Simulation summary

According to HSE06+D3, C18H12 (C2/c) (at 1.5 GPa) has a mean electron effective mass of 1.04 m_e.
At the MS-PBEl level, ScAgSe2 (P3m1) shows a mean electron effective mass of 0.91 m_e.